Calculated properties

crystal; symmetry; case; theory; result
monoclinic Cd6SnS3Se4; No. 8; -; r2SCAN meta-GGA; "lattice parameter a 17.32 Å; cell length b 3.996 Å; lattice constant c 9.772 Å; ρ 6.380 g cm⁻³; ⟨dNN⟩ 2.762 Å; lattice parameter β (conventional cell) 112.0 °"
orthorhombic CrCo; No. 62; under 20 GPa; r2SCAN meta-GGA; "lattice parameter a 4.204 Å; cell length b 3.879 Å; lattice constant c 4.864 Å; ρ 9.289 g cm⁻³; ⟨dNN⟩ 2.369 Å; smallest first-neighbour distance of chromium 2.369 Å"
orthorhombic BaFePtP2; No. 22; [110] axis strained uniaxially by -3%; GGA-PBEsol; "lattice parameter a 5.429 Å; cell length b 5.395 Å; lattice constant c 12.63 Å; ρ 8.082 g cm⁻³; ⟨dNN⟩ 2.503 Å; smallest first-neighbour distance of barium 3.281 Å"
tetragonal Sc4In2GaN7; No. 107; [001] axis strained uniaxially by +0.8%; r2SCAN meta-GGA; "lattice parameter a 3.201 Å; lattice constant c 31.81 Å; ρ 5.882 g cm⁻³; ⟨dNN⟩ 2.201 Å; smallest first-neighbour distance of gallium 2.116 Å; largest Ga–ligand distance in the first coordination shell 2.263 Å"